Simulation summary

LaPdSi (space group P2_13, #198), Y_La defect, on 1 of 8 sublattice sites / r²SCAN+SOC (remark: doubtful: it includes the strain energy of another functional's geometry) / substitutional energy 0.12 eV